Computed values

compound; symmetry; system; method; result
TaSbO5; I4mm, tetragonal; -; HSE06@PBE; computed band-gap energy 3.86 eV
LaPt5; P6/mmm, hexagonal; uniaxially strained by +0.8% along [1-100]; DFT-r2SCAN; "strain-induced change in total energy 0.716 meV atom⁻¹; longitudinal stress in uniaxial tension (+) or compression (−) 1.453 GPa"
Cd4Zn3SeTe6; R3m, rhombohedral; -; PET-MAD-S 1.6 (machine-learned potential); volume per atom 31.4 A^3/atom
α-Zr; -; -; DFT-PBEsol; "DOS near EF (about ±0.2 eV) 1.024 states/eV per atom; mean Fermi speed 2.888 10⁵ m/s"